We ran transition-state theory on optB88-vdW//r²SCAN+rVV10 (no better than guessing on published processes) on the initial uptake of (2,4-dimethylpentadienyl)(ethylcyclopentadienyl)ruthenium after the inhibitor acetylacetone (enol) (100 Pa; a layer with a one-molecule gap in each cell wherever it stays) on TiN(100) (bare) versus OH-terminated a-SiO<sub>2</sub> at 4.1 per nm² (precursor at 10 Pa) (remark: r2SCAN+rVV10 missed its lab check on sticking probabilities; first steps on ideal surfaces, not a film's selectivity; one patch of a glass that a learned potential made; the slab has a lower form; this approach missed its lab check on selectivity; uptake on SiO2 is rough; uptake on TiN(100) may be too low) and found that its orders of magnitude in uptake-rate ratio, TiN(100) over SiO<sub>2</sub>, at 250 °C is -42.9 and its orders of magnitude in uptake-rate ratio, TiN(100) over SiO<sub>2</sub>, at 350 °C is -37.0.